{"compound": "F5Ni3O", "space_group": "P1", "method": "r²SCAN+U", "splitting between the top valence band and the next same-spin band [eV]": 0.18}